{"formula": "Mg3Ga", "sg": "Pmmn", "case": "neutral Mg vacancy (site 1 of 2), 32-atom cell, Ga-rich", "xc": "LDA", "remark": "doubtful: it includes the strain energy of another functional's geometry", "defect formation energy [eV]": -0.08}
{"formula": "Sc3GeN2", "sg": "P63/mmc", "xc": "LDA", "density of states within about 0.4 eV of the Fermi level [states/eV per atom]": 0.230}
{"formula": "LaPt4Zn2Al (10-10)", "sg": "R-3m, #166", "case": "6.2 Å thick film", "xc": "HSE06", "calculated band gap [eV]": 0.00}
{"formula": "NbIr2 (001)", "sg": "I41/amd, #141", "case": "18.0 Å thick film", "xc": "LDA", "remark": "doubtful: it includes the strain energy of another functional's geometry", "surface energy [J/m²]": 3.31}